DFT-LDA run on NpOs2Si2 [I4/mmm], Cu substituting for Os, 1 in 10 (remark: doubtful: it includes the strain energy of another functional's geometry) finished: substitution energy = 0.55 eV
vdW-DF-cx run on CaPd₂Zn₂ [P4/mbm], In-for-Pd substitution (InPd), 1 in every 12 substituted (remark: doubtful: it includes the strain energy of another functional's geometry) finished: substitution energy = 1.58 eV
GGA-PBEsol run on Ti₄VGa₃ [I4/mmm], Cd-for-Ga substitution (Cd_Ga) (8-fold site), 1 in every 12 substituted finished: substitution energy = 1.56 eV
GGA-PBEsol run on A15 Nb₃Pt [Pm-3n], Al-for-Nb substitution (AlNb), 1 in every 24 substituted finished: substitution energy = -0.42 eV
DFT-LDA run on Pt₂AgSe₄ [P2/m], Br-for-Se substitution (BrSe) (next to 1 Ag and 3 Pt), 1 in every 16 substituted (remark: doubtful: it includes the strain energy of another functional's geometry) finished: substitution energy = 0.54 eV
GGA-PBEsol run on Ge₇S₂Se₄Te [R3m], Cl-for-Te substitution (ClTe), 1 in every 4 substituted (remark: doubtful: it relaxed to a cell whose proportions differ from the given one's by over 8%) finished: substitution energy = -0.15 eV
GGA-PBEsol run on ZrTa2Pt2Se10 [P3m1], Bi substituting for Pt (site 2 of 2), 1 in 6 (remark: doubtful: it includes the strain energy of another functional's geometry) finished: substitution energy = 1.32 eV
SevenNet-0 (machine-learned potential) run on Sr2TiPbO6 [P21/c], F substituting for O (site 2 of 3), 1 in 24 finished: substitution energy = -1.76 eV
SevenNet-0 (machine-learned potential) run on ordered Ta₀.₂₅Nb₁.₇₅N [P3m1], B-for-N substitution (BN) (site 2 of 4), 1 in every 16 substituted finished: substitution energy = 0.76 eV
r²SCAN+rVV10 run on HfNiSi₂ [P4/nmm], Co-for-Ni substitution (CoNi), 1 in every 8 substituted (remark: doubtful: it includes the strain energy of another functional's geometry) finished: substitution energy = 0.08 eV
GGA-PBEsol run on α-Cu3V2O8 [P-1], Be substituting for Cu (5-fold site), 1 in 6 (remark: doubtful) finished: substitution energy = -3.63 eV
vdW-DF-cx run on Zr3Fe2Cu2P4 [P-3m1], Ta substituting for Zr (next to 6 Cu and 6 P), 1 in 9 (remark: doubtful: it includes the strain energy of another functional's geometry) finished: substitution energy = 2.17 eV
LAK run on ordered W₀.₈₇₅Mo₀.₁₂₅ [R-3m], Ta-for-Mo substitution (TaMo), 1 in every 4 substituted (remark: doubtful: it includes the strain energy of another functional's geometry) finished: substitution energy = -0.54 eV
BEEF-vdW run on MgMoPd₆ [P4/mmm], Li-for-Pd substitution (LiPd) (next to 4 Mo and 8 Pd), 1 in every 24 substituted (remark: doubtful: it includes the strain energy of another functional's geometry) finished: substitution energy = 0.07 eV
GGA-PBEsol run on RuNiSi [P3m1], Mn-for-Ni substitution (MnNi) (next to 3 Ni, 6 Ru and 5 Si), 1 in every 12 substituted finished: substitution energy = 0.34 eV
BLYP run on SrAu₃Si₂ [P-1], Sn-for-Si substitution (SnSi) (6-fold site), 1 in every 8 substituted (remark: doubtful: it includes the strain energy of another functional's geometry) finished: substitution energy = -0.14 eV
MS-B86bl run on MgScRhIn₃ [Pmma], Ta-for-Sc substitution (TaSc), 1 in every 4 substituted (remark: doubtful: it includes the strain energy of another functional's geometry) finished: substitution energy = 3.07 eV
r²SCAN+SOC run on Sc₈Bi₃AsTe₄ [R-3m], S-for-Te substitution (STe) (site 1 of 2), 1 in every 8 substituted (remark: doubtful: it includes the strain energy of another functional's geometry) finished: substitution energy = -0.29 eV
GGA-PBEsol run on InGaPSb [Cm], Cd-for-In substitution (CdIn) (next to 1 P and 3 Sb), 1 in every 9 substituted finished: substitution energy = 0.39 eV
TM run on SnB2TiO6 [R-3], Ta substituting for Ti, 1 in 4 (remark: doubtful: it includes the strain energy of another functional's geometry) finished: substitution energy = 1.94 eV
optB88-vdW run on indium germanate [Fd-3m], P-for-O substitution (PO) (2-fold site), 1 in every 28 substituted (remark: doubtful: it includes the strain energy of another functional's geometry) finished: substitution energy = 6.33 eV
r²SCAN run on NbCrPt₆ [P4/mmm], vanadium-for-Cr substitution, 1 in every 4 substituted finished: substitution energy = -0.45 eV
GGA-PBEsol run on V₄In₂CN [P-3m1], P-for-C substitution (P_C), 1 in every 4 substituted finished: substitution energy = 1.13 eV
HSE run on YTa₂N₄ [Cmcm], O-for-N substitution (ON) (next to 3 Ta and 2 Y), 1 in every 24 substituted finished: substitution energy = -2.29 eV
revTPSS run on α-iron disilicide, Rh-for-Si substitution (RhSi), 1 in every 16 substituted (remark: doubtful: it includes the strain energy of another functional's geometry) finished: substitution energy = 0.65 eV
r²SCAN run on ordered YTe₀.₅S₀.₅ [R3m], Se-for-Te substitution (SeTe), 1 in every 13 substituted finished: substitution energy = -0.71 eV
HSE run on Hf₄CuP [P4/mcc], Ni-for-Cu substitution (NiCu), 1 in every 4 substituted finished: substitution energy = -0.55 eV
GGA-PBEsol run on Ba₂CoPtO₆ [Fm-3m], Fe-for-Co substitution (FeCo), 1 in every 4 substituted (remark: not the ground state) finished: substitution energy = -1.45 eV
GGA-PBEsol run on InGa₄Al₃P₈ [Pm], Sn-for-Ga substitution (SnGa) (site 3 of 3), 1 in every 8 substituted (remark: doubtful) finished: substitution energy = 1.54 eV
WC run on Hf₂PdGe₂ [P4/mbm], As-for-Ge substitution (AsGe), 1 in every 12 substituted (remark: doubtful: it includes the strain energy of another functional's geometry) finished: substitution energy = 0.13 eV
BEEF-vdW run on MoCr₄Pt [F-43m], Fe-for-Cr substitution (FeCr), 1 in every 16 substituted (remark: doubtful) finished: substitution energy = -0.08 eV
SevenNet-0+D3(BJ) (machine-learned potential) run on M-yttrium niobate, Pb-for-Nb substitution (PbNb), 1 in every 4 substituted finished: substitution energy = 7.61 eV